r²SCAN run on delta-TiH2 in Fm-3m, at 3 GPa finished: density of states within about 0.2 eV of the Fermi energy = 0.538 states/eV per atom, mean magnitude of the group velocity on the Fermi surface = 2.016 10⁵ m/s
r2SCAN+rVV10 run on nickel copper nitride Ni2Cu2N in P4/mmm, tetragonal, +1.6% uniaxial strain along [110] (remark: doubtful) finished: density of states within about 0.2 eV of the Fermi energy = 0.421 states/eV per atom, spin polarization around the Fermi energy = -42.90 %